Computed values

According to ωB97M-V//ωB97X-D3(BJ), the loss of NO from Ir(CO)3(NO) to give Ir(CO)3 in the gas phase (remark: not checked against measurements; far from the other functionals) has a bond strength (BDE, 0 K) of 1.73 eV.
At the B2GP-PLYP-D3(BJ)//ωB97X-D3(BJ) level, the loss of SH from CF3SH to give CF3 in the gas phase (parent molecule: trifluoromethanethiol) (remark: not checked against measurements) shows a bond strength (BDE, 0 K) of 3.15 eV.
At the ωB97M-V//ωB97X-D3(BJ) level, the splitting of a free GeHI2 molecule into neutral GeHI and I fragments (remark: not checked against measurements) shows a bond strength (BDE, 0 K) of 1.30 eV.
According to ωB97M-V//ωB97X-D3(BJ), the gas-phase dissociation AcOMe → CH3C(O)OCH2 + H (parent molecule: methyl acetate) (remark: not checked against measurements; a structure keeps a stray imaginary mode) has a bond strength (BDE, 0 K) of 4.17 eV.
According to B2GP-PLYP-D3(BJ)//ωB97X-D3(BJ), the gas-phase dissociation SnMe2I2 → SnMeI2 + CH3 (remark: not checked against measurements) has a bond strength (BDE, 0 K) of 2.71 eV.
According to r2SCAN-D4//ωB97X-D3(BJ), the splitting of a free WO(OH) molecule into neutral W(OH) and O fragments (remark: not checked against measurements; a ground state's spin is unsure) has a bond strength (BDE, 0 K) of 8.15 eV.
At the PBE0-D3(BJ)//ωB97X-D3(BJ) level, the gas-phase dissociation HNMe2 → CH2NHMe + H (parent molecule: dimethylamine) (remark: not checked against measurements) shows a bond strength (BDE, 0 K) of 3.73 eV.
At the ωB97M-V//ωB97X-D3(BJ) level, the gas-phase dissociation CrOCl → CrCl + O (remark: not checked against measurements; unsure, as CCSD(T) disagrees) shows a bond strength (BDE, 0 K) of 4.64 eV.
According to r2SCAN-D4//ωB97X-D3(BJ), the dissociation of gaseous Au(CO) into Au and CO (remark: not checked against measurements) has a bond strength (BDE, 0 K) of 1.09 eV.
At the CCSD(T)//ωB97X-D3(BJ) level, the gas-phase dissociation CoF(OH) → Co(OH) + F (remark: not checked against measurements) shows a bond strength (BDE, 0 K) of 5.49 eV.
At the CCSD(T)//ωB97X-D3(BJ) level, the gas-phase dissociation B(NHMe)3 → B(NHMe)2 + NHMe (remark: not checked against measurements) shows a bond strength (BDE, 0 K) of 5.07 eV.
At the CCSD(T)//ωB97X-D3(BJ) level, the gas-phase dissociation V(O)Me3 → VMe3 + O (remark: not checked against measurements; some of this molecule's thresholds have a large triples correction) shows a bond strength (BDE, 0 K) of 7.14 eV.
According to ωB97M-V//ωB97X-D3(BJ), the gas-phase dissociation AsH2(NHMe) → AsH2 + NHMe (remark: not checked against measurements) has a bond strength (BDE, 0 K) of 2.49 eV.
At the r2SCAN-D4//ωB97X-D3(BJ) level, the splitting of a free SnHF2 molecule into neutral SnF2 and H fragments (remark: not checked against measurements) shows a bond strength (BDE, 0 K) of 0.94 eV.
According to PBE0-D3(BJ)//ωB97X-D3(BJ), the gas-phase dissociation AuMe(NH3) → AuMe + NH3 (remark: not checked against measurements) has a bond strength (BDE, 0 K) of 1.26 eV.
According to B2GP-PLYP-D3(BJ)//ωB97X-D3(BJ), the splitting of a free GeF3Cl molecule into neutral GeF2Cl and F fragments (remark: not checked against measurements) has a bond strength (BDE, 0 K) of 5.23 eV.
At the r2SCAN-D4//ωB97X-D3(BJ) level, the gas-phase dissociation BEtCl → BCl + C2H5 (remark: not checked against measurements) shows a bond strength (BDE, 0 K) of 2.81 eV.
According to ωB97M-V//ωB97X-D3(BJ), the splitting of a free FeI(CO)4 molecule into neutral Fe(CO)4 and I fragments (remark: not checked against measurements; a ground state's spin is unsure) has a bond strength (BDE, 0 K) of 2.18 eV.
At the ωB97M-V//ωB97X-D3(BJ) level, the splitting of a free WH2Cl3 molecule into neutral WH2Cl2 and Cl fragments (remark: not checked against measurements; a structure keeps a stray imaginary mode) shows a bond strength (BDE, 0 K) of 3.48 eV.
At the ωB97M-V//ωB97X-D3(BJ) level, the splitting of a free WF3Cl2 molecule into neutral WF3Cl and Cl fragments (remark: not checked against measurements; a ground state's spin is unsure) shows a bond strength (BDE, 0 K) of 3.31 eV.
According to r2SCAN-D4//ωB97X-D3(BJ), the gas-phase dissociation BMeBr → BBr + CH3 (remark: not checked against measurements) has a bond strength (BDE, 0 K) of 3.05 eV.
According to CCSD(T)//ωB97X-D3(BJ), the dissociation of gaseous Co(CO) into Co and CO (remark: not checked against measurements) has a bond strength (BDE, 0 K) of 1.33 eV.
According to B2GP-PLYP-D3(BJ)//ωB97X-D3(BJ), the gas-phase dissociation GeHMe2 → GeHMe + CH3 (remark: not checked against measurements) has a bond strength (BDE, 0 K) of 2.12 eV.
At the B2GP-PLYP-D3(BJ)//ωB97X-D3(BJ) level, the gas-phase dissociation ZnCl(NEt2) → Zn(NEt2) + Cl (remark: not checked against measurements) shows a bond strength (BDE, 0 K) of 4.61 eV.
At the CCSD(T)//ωB97X-D3(BJ) level, the gas-phase dissociation BH2(NEt2) → BH(NEt2) + H (remark: not checked against measurements) shows a bond strength (BDE, 0 K) of 4.52 eV.
According to PBE0-D3(BJ)//ωB97X-D3(BJ), the loss of H2O from GaH(OH2) to give GaH in the gas phase (remark: not checked against measurements) has a bond strength (BDE, 0 K) of 0.27 eV.
At the PBE0-D3(BJ)//ωB97X-D3(BJ) level, the gas-phase dissociation Ti(OMe)2 → Ti(OMe) + OCH3 (remark: not checked against measurements; a ground state's spin is unsure) shows a bond strength (BDE, 0 K) of 4.77 eV.
According to CCSD(T)//ωB97X-D3(BJ), the gas-phase dissociation InMe(PH3) → In(PH3) + CH3 (remark: not checked against measurements) has a bond strength (BDE, 0 K) of 2.30 eV.
According to CCSD(T)//ωB97X-D3(BJ), the splitting of a free VO2(OH) molecule into neutral VO(OH) and O fragments (remark: not checked against measurements; some of this molecule's thresholds have a large triples correction) has a bond strength (BDE, 0 K) of 6.06 eV.
At the B2GP-PLYP-D3(BJ)//ωB97X-D3(BJ) level, the gas-phase dissociation RhCp(CO)(PMe3) → RhCp(PMe3) + CO (remark: not checked against measurements; a ground state's spin is unsure) shows a bond strength (BDE, 0 K) of 3.04 eV.
At the ωB97M-V//ωB97X-D3(BJ) level, the gas-phase dissociation AlMe3(AsH3) → AlMe2(AsH3) + CH3 (remark: not checked against measurements) shows a bond strength (BDE, 0 K) of 3.70 eV.
At the PBE0-D3(BJ)//ωB97X-D3(BJ) level, the gas-phase dissociation RuOBr2 → RuOBr + Br (remark: not checked against measurements; a ground state's spin is unsure) shows a bond strength (BDE, 0 K) of 2.97 eV.